{"compound": "single-silanol-terminated (101) surface of α-cristobalite SiO2 with a hydroxyl density of 4.9 nm⁻²", "system": "etch step (*O)SiF2(CH3) + HF(g) + NH3(g) → *OH + NH3(g) + SiF3(CH3)(g) (HF breaking the last Si-O back bond, with NH3 as the proton's relay), 1.63 nm² cell", "method": "HSE06-D3(BJ)//r2SCAN+rVV10", "remark": "not checked against measurements; a proton is already shared or passed in the adsorbed state", "co-adsorption energy of both molecules before reaction (negative if bound) [eV]": -1.70}
{"compound": "(0001) face of β-Si3N4 bearing 6.0 NH2 and 6.0 NH per 100 Å²", "system": "reaction N-Zr(NEtMe)3* + NH3 + NH3 → N-Zr(NH2)(NEtMe)2* + HNEtMe + NH3 (co-reactant's ligand exchange; following N-H* + Zr(NEtMe)4 → N-Zr(NEtMe)3* + HNEtMe; the grafted Zr is bonded to one NH and one NH2 of the surface), 1.50 nm² cell", "method": "HSE06-D3(BJ)//r2SCAN+rVV10 with a ωB97M-V cluster correction", "remark": "not checked against measurements; includes a rearrangement of the surface", "co-adsorption energy of both molecules before reaction (negative if bound) [eV]": -0.99}